DFT results

Compound; Space group; Case; Functional; Remark; Result
In2PSb; P3m1, No. 156; at the lattice parameters of In2AsSb; PBEsol+D3(BJ); doubtful; density of states N(E) averaged over approximately EF ± 0.2 eV 0.064 states/eV per atom
VTaTiSi6; P2, No. 3; (100) plane strained biaxially by +2%, remaining dimensions unchanged; optB86b-vdW; -; density of states N(E) averaged over approximately EF ± 0.2 eV 0.321 states/eV per atom
BiO2; P4_2/mnm, No. 136; -; DFT-PBEsol; -; density of states N(E) averaged over approximately EF ± 0.2 eV 0.383 states/eV per atom
Mg4BaSi3; P4/mmm, No. 123; -; DFT (LDA); -; density of states N(E) averaged over approximately EF ± 0.2 eV 0.178 states/eV per atom
Ag5Au3; Pm, No. 6; uniaxially strained by -1% along [100]; DFT-PBEsol; -; "density of states N(E) averaged over approximately EF ± 0.2 eV 0.276 states/eV per atom; elastic strain energy 0.424 meV/atom; stress along the uniaxial loading direction (positive for tension) -0.814 GPa"
CuEuP; P6_3/mmc, No. 194; -; DFT-PBE; doubtful; "density of states N(E) averaged over approximately EF ± 0.2 eV 0.946 states/eV per atom; spin polarization P close to the Fermi level 94.37 %"
Al2NP; P3m1; -; PBE+D3(BJ); -; density of states N(E) averaged over approximately EF ± 0.2 eV 0.260 states/eV per atom
AsTaSe4; Cmmm, No. 65; -; DFT-PBE; -; density of states N(E) averaged over approximately EF ± 0.2 eV 0.277 states/eV per atom
ZnCu; Pm-3m, No. 221; at the lattice parameters of AuZn; DFT-PBE; -; "density of states N(E) averaged over approximately EF ± 0.2 eV 0.281 states/eV per atom; Fermi velocity averaged over the Fermi surface 13.22 10⁵ m/s"
GaAuSe2; P3m1, No. 156; at the lattice parameters of AuScSe2; DFT-r2SCAN; -; density of states N(E) averaged over approximately EF ± 0.2 eV 0.233 states/eV per atom
NbTe2; P63/mmc; -; r2SCAN+rVV10; -; density of states N(E) averaged over approximately EF ± 0.2 eV 0.889 states/eV per atom
Zr2Ba2N3F3; P4mm, No. 99; -1% (001) biaxial strain; DFT-PBE; doubtful: the k-mesh, or the interpolation on it, may be too coarse; density of states N(E) averaged over approximately EF ± 0.2 eV 0.135 states/eV per atom
rock-salt TiN; Fm-3m, No. 225; uniaxially strained by +0.75% along [110]; DFT (LDA); -; "density of states N(E) averaged over approximately EF ± 0.2 eV 0.389 states/eV per atom; Fermi velocity averaged over the Fermi surface 7.491 10⁵ m/s; elastic strain energy 0.800 meV/atom; stress along the uniaxial loading direction (positive for tension) 3.645 GPa"
NiRu3Si4; Pm, No. 6; -3.6% (100) biaxial strain; DFT-PBEsol; -; "density of states N(E) averaged over approximately EF ± 0.2 eV 0.366 states/eV per atom; elastic strain energy 40.05 meV/atom; average in-plane normal stress (+ tensile, − compressive) -14.17 GPa"
TaTiSi2; P21/m; on the lattice of HfTiSi2; SCAN; -; density of states N(E) averaged over approximately EF ± 0.2 eV 0.546 states/eV per atom
η-Sn4Au; Ccce, No. 68; (001) plane strained biaxially by +1%, remaining dimensions unchanged; LDA+SOC; -; density of states N(E) averaged over approximately EF ± 0.2 eV 0.469 states/eV per atom
LiZn2; P6/mmm; -; DFT-PBE; -; "density of states N(E) averaged over approximately EF ± 0.2 eV 0.273 states/eV per atom; Fermi velocity averaged over the Fermi surface 10.10 10⁵ m/s"
SnZnTe2; P4/mmm; -; DFT-PBE; -; "density of states N(E) averaged over approximately EF ± 0.2 eV 0.590 states/eV per atom; Fermi velocity averaged over the Fermi surface 7.075 10⁵ m/s"
Al2RhLi; Fm-3m, No. 225; -; DFT-PBEsol; -; "density of states N(E) averaged over approximately EF ± 0.2 eV 0.366 states/eV per atom; Fermi velocity averaged over the Fermi surface 8.132 10⁵ m/s"
TiMoN2; P4/mmm, No. 123; -; PW91+SOC; -; "density of states N(E) averaged over approximately EF ± 0.2 eV 0.581 states/eV per atom; Fermi velocity averaged over the Fermi surface 5.475 10⁵ m/s"
NiPtIr2Si4; Amm2, No. 38; -2.4% (010) biaxial strain; DFT-PBE; -; density of states N(E) averaged over approximately EF ± 0.2 eV 0.384 states/eV per atom
Fe3Co2Ni; Cmmm; -; DFT-PBEsol; -; "density of states N(E) averaged over approximately EF ± 0.2 eV 1.055 states/eV per atom; spin polarization P close to the Fermi level -72.75 %; highest spin moment of any atom 2.740 μ_B"
HfSiP2I2; Pm, No. 6; pressure: 0.5 GPa; DFT (LDA); -; density of states N(E) averaged over approximately EF ± 0.2 eV 0.131 states/eV per atom
YSc2InAs4; I4/mmm; -; DFT-PBEsol; -; "density of states N(E) averaged over approximately EF ± 0.2 eV 0.187 states/eV per atom; Hill-averaged shear modulus GH 41.54 GPa; Young's modulus E in the Hill approximation 106.7 GPa; elastic stiffness constant C11 179.9 GPa; elastic stiffness constant C12 35.61 GPa; elastic stiffness constant C13 39.18 GPa"